Hf2 O6 Ti1(001) (P4$_2$/mnm), 14.0 Å slab by LDA → ionisation energy 4.97 eV
Cu2 Sn1 Zr1 (P6$_3$/mmc) by MACE-MPA-0 (machine-learned potential) → V/N 17.0 Å³/atom
F5 Ga1 Sr1 (C2/c) by PBEsol → conduction-band effective mass 0.60 mₑ
Cd2 Mg1 O4 Zn1 (Cmmm) by MACE-MPA-0 (machine-learned potential) → V/N 12.3 Å³/atom
Ag1 Al3 Ni1 Pt1 (P3m1) by PET-OMat-S (machine-learned potential) → V/N 14.9 Å³/atom
S1 Se1 W1 (Pm), two-dimensional crystal, 1-layer-thick film by LDA → ionisation energy 5.84 eV
Ti$_3$C$_2$Si MAX phase, zirconium atom occupying a titanium lattice site (3-fold site), 1 out of 24 by MACE-MPA-0 (machine-learned potential) → substitution energy E$_{sub}$ 0.30 eV
Nb2Co12P7 (P-6), neutral Co-on-P antisite (next to 9 Co), 42-atom cell by PBEsol+DMFT → highest long-lived on-site d-electron moment in the paramagnetic (PM) phase 1.412 Bohr magnetons, largest instantaneous d-electron local moment 1.824 Bohr magnetons